- gas-phase dissociative electron attachment e⁻ + WO2(OMe)2 → WO2(OMe) + OCH3⁻: r2SCAN-D4//ωB97X-D3(BJ) (remark: not checked against measurements) thermochemical reaction threshold ΔE(0 K) 3.15 eV
- the gas-phase dissociative electron attachment e⁻ + CdF2 → CdF⁻ + F: ωB97M-V//ωB97X-D3(BJ) (remark: not checked against measurements) thermochemical reaction threshold ΔE(0 K) 2.38 eV
- gas-phase DEA pathway from PH(NH2) to the fragment anion NH2⁻ and its neutral counterpart PH: ωB97M-V//ωB97X-D3(BJ) (remark: not checked against measurements; a structure keeps a stray imaginary mode) thermochemical reaction threshold ΔE(0 K) 2.72 eV
- gas-phase dissociative electron attachment e⁻ + Te(OH)(OEt) → Te(OH)⁻ + OEt: B2GP-PLYP-D3(BJ)//ωB97X-D3(BJ) (remark: not checked against measurements; a structure keeps a stray imaginary mode) thermochemical reaction threshold ΔE(0 K) 0.64 eV
- gas-phase ion-pair formation e⁻ + Hf(tBu)Cl3 → HfCl3⁻ + tBu⁺ + e⁻: ωB97M-V//ωB97X-D3(BJ) (remark: not checked against measurements) thermochemical reaction threshold ΔE(0 K) 8.27 eV
- gas-phase negative ion formation via e⁻ + AlFCl2 → AlCl2⁻ + F: r2SCAN-D4//ωB97X-D3(BJ) (remark: not checked against measurements) thermochemical reaction threshold ΔE(0 K) 4.37 eV
- gas-phase dissociative electron attachment e⁻ + c-C3H6 → C3H5 (SMILES [CH]1CC1) + H⁻, parent molecule: cyclopropane: CCSD(T)//ωB97X-D3(BJ) (remark: not checked against measurements) thermochemical reaction threshold ΔE(0 K) 3.89 eV
- dissociative electron capture by gaseous TiCl3(NH2) to form the TiCl3⁻ anion and neutral NH2: ωB97M-V//ωB97X-D3(BJ) (remark: not checked against measurements; unsure, as CCSD(T) disagrees) thermochemical reaction threshold ΔE(0 K) 1.02 eV
- dissociative electron capture by gaseous SiFBr to give SiF + Br⁻: B2GP-PLYP-D3(BJ)//ωB97X-D3(BJ) (remark: not checked against measurements) thermochemical reaction threshold ΔE(0 K) 0.63 eV
- gas-phase ion-pair formation e⁻ + Si(NH2)(OMe)2 → Si(NH2)(OMe)⁺ + OCH3⁻ + e⁻: PBE0-D3(BJ)//ωB97X-D3(BJ) (remark: not checked against measurements) thermochemical reaction threshold ΔE(0 K) 9.57 eV
- gas-phase negative ion formation via e⁻ + WSF2 → WF2⁻ + S: ωB97M-V//ωB97X-D3(BJ) (remark: not checked against measurements; a ground state's spin is unsure) thermochemical reaction threshold ΔE(0 K) 4.15 eV
- the gas-phase dissociative electron attachment e⁻ + SnMe(NMe2) → Sn(NMe2) + CH3⁻: r2SCAN-D4//ωB97X-D3(BJ) (remark: not checked against measurements) thermochemical reaction threshold ΔE(0 K) 2.37 eV
- electron-induced loss of a singly charged fluorine cation from gas-phase SiF2ClI leaving neutral SiFClI and 2 free electrons: B2GP-PLYP-D3(BJ)//ωB97X-D3(BJ) (remark: not checked against measurements) thermochemical reaction threshold ΔE(0 K) 23.89 eV
- gas-phase negative ion formation via e⁻ + WFCl2 → WFCl⁻ + Cl: r2SCAN-D4//ωB97X-D3(BJ) (remark: not checked against measurements; a ground state's spin is unsure) thermochemical reaction threshold ΔE(0 K) 3.06 eV
- gas-phase dissociative ionization e⁻ + SbHMe → SbH + CH3⁺ + 2 e⁻: r2SCAN-D4//ωB97X-D3(BJ) (remark: not checked against measurements) thermochemical reaction threshold ΔE(0 K) 12.20 eV
- gas-phase dissociative electron attachment e⁻ + WCp(CO)2 → WCp(CO)⁻ + CO: ωB97M-V//ωB97X-D3(BJ) (remark: not checked against measurements; a ground state's spin is unsure; spin-contaminated) thermochemical reaction threshold ΔE(0 K) 1.37 eV
- gas-phase dissociative ionization e⁻ + IrCp(SMe2) → IrCp + Me2S⁺ + 2 e⁻: r2SCAN-D4//ωB97X-D3(BJ) (remark: not checked against measurements; a ground state's spin is unsure) thermochemical reaction threshold ΔE(0 K) 10.66 eV
- gas-phase reaction e + Mo(CO)2(N2) → N2⁺ + Mo(CO)2 + 2e: ωB97M-V//ωB97X-D3(BJ) (remark: not checked against measurements; a ground state's spin is unsure) thermochemical reaction threshold ΔE(0 K) 17.08 eV
- EI fragmentation of gaseous B(SiH3) to B⁺ (B(SiH3) + e⁻ → B⁺ + SiH3 + 2e⁻): B2GP-PLYP-D3(BJ)//ωB97X-D3(BJ) (remark: not checked against measurements; a structure keeps a stray imaginary mode) thermochemical reaction threshold ΔE(0 K) 10.88 eV
- gas-phase dissociative electron attachment e⁻ + SeCl(SMe) → SeCl⁻ + SMe: CCSD(T)//ωB97X-D3(BJ) (remark: not checked against measurements) thermochemical reaction threshold ΔE(0 K) -0.02 eV
- gas-phase dissociative electron attachment e⁻ + LaH(OMe)2 → La(OMe)2 + H⁻: r2SCAN-D4//ωB97X-D3(BJ) (remark: not checked against measurements) thermochemical reaction threshold ΔE(0 K) 1.99 eV
- the gas-phase dissociative electron attachment e⁻ + SnCl4(NH3) → SnCl3(NH3) + Cl⁻: B2GP-PLYP-D3(BJ)//ωB97X-D3(BJ) (remark: not checked against measurements) thermochemical reaction threshold ΔE(0 K) -0.16 eV
- the gas-phase dissociative ionization e⁻ + AlOBr → AlBr⁺ + O + 2 e⁻: r2SCAN-D4//ωB97X-D3(BJ) (remark: not checked against measurements) thermochemical reaction threshold ΔE(0 K) 13.38 eV
- gas-phase dissociative ionization e⁻ + CoEt(CO)3 → CoEt(CO)2⁺ + CO + 2 e⁻: r2SCAN-D4//ωB97X-D3(BJ) (remark: not checked against measurements; the double hybrid and the other functionals disagree) thermochemical reaction threshold ΔE(0 K) 8.67 eV
- gas-phase negative ion formation via e⁻ + TaHF2 → TaF2⁻ + H: r2SCAN-D4//ωB97X-D3(BJ) (remark: not checked against measurements; a ground state's spin is unsure) thermochemical reaction threshold ΔE(0 K) 2.06 eV
- electron-impact ion-pair formation from gas-phase HfF3(NH2) giving HfF2(NH2)⁺ and F⁻: ωB97M-V//ωB97X-D3(BJ) (remark: not checked against measurements) thermochemical reaction threshold ΔE(0 K) 10.74 eV
- electron-impact ion-pair formation from gas-phase XeF4 giving XeF3⁺ and F⁻: CCSD(T)//ωB97X-D3(BJ) (remark: not checked against measurements) thermochemical reaction threshold ΔE(0 K) 9.67 eV
- the gas-phase ion-pair formation e⁻ + SnCl3(SMe) → SnCl2(SMe)⁺ + Cl⁻ + e⁻: B2GP-PLYP-D3(BJ)//ωB97X-D3(BJ) (remark: not checked against measurements) thermochemical reaction threshold ΔE(0 K) 7.85 eV
- gas-phase dissociative ionization e⁻ + FeCpMe(CO) → FeMe(CO)⁺ + Cp + 2 e⁻: ωB97M-V//ωB97X-D3(BJ) (remark: not checked against measurements) thermochemical reaction threshold ΔE(0 K) 10.23 eV
- e + Ru(CO)3(OH2) → H2O + Ru(CO)3+ + 2e (dissociative ionization, gas phase): B2GP-PLYP-D3(BJ)//ωB97X-D3(BJ) (remark: not checked against measurements) thermochemical reaction threshold ΔE(0 K) 8.83 eV
- the gas-phase dissociative electron attachment e⁻ + MoCl5(OMe2) → MoCl4(OMe2)⁻ + Cl: ωB97M-V//ωB97X-D3(BJ) (remark: not checked against measurements; far from the other functionals) thermochemical reaction threshold ΔE(0 K) -1.22 eV
- gas-phase dissociative electron attachment e⁻ + GeCl2(py) → GeCl(py)⁻ + Cl, py: pyridine: r2SCAN-D4//ωB97X-D3(BJ) (remark: not checked against measurements) thermochemical reaction threshold ΔE(0 K) 2.95 eV